DFT results

RPBE gives the ZnGa (041) surface (space group #63) (remark: relaxed again to a volume 11% larger than its try's) an adsorption energy of N by RPBE of 0.80 eV.
RPBE predicts that the B33 HfNi (010) surface (space group #63) has an adsorption energy of N by RPBE of -1.32 eV.
RPBE gives the Sc$_2$In$_2$S (10$\bar{1}$4) surface (space group #166) an adsorption energy of N by RPBE of -0.93 eV.
RPBE gives the (210) surface of FeCoP (space group Pnma) an adsorption energy of N by RPBE of -0.03 eV.
RPBE gives the (001) surface of Mn6BP (space group C2) an adsorption energy of N by RPBE of -0.88 eV.
RPBE gives the Zr$_5$CrSb$_2$ (100) surface (space group #140) an adsorption energy of N by RPBE of -1.89 eV.
RPBE predicts that the SrPtSn (101) surface (space group #62) has an adsorption energy of N by RPBE of 0.82 eV.
RPBE gives the Li$_2$Ca$_6$Tl (010) surface (space group #69) an adsorption energy of N by RPBE of -1.44 eV.
RPBE predicts that the Ti$_4$TaC$_4$ (31$\bar{2}$) surface (space group #12) has an adsorption energy of N by RPBE of -2.65 eV.
RPBE gives the Sc$_5$PSe$_4$ (001) surface (space group #87) an adsorption energy of N by RPBE of -0.07 eV.
RPBE gives Ta$_6$Nb (space group #148) (remark: −2.69 eV on another face) an adsorption energy of N by RPBE of -2.45 eV.
RPBE gives Li$_3$Ca$_2$ (space group #43) an adsorption energy of N by RPBE of -1.64 eV.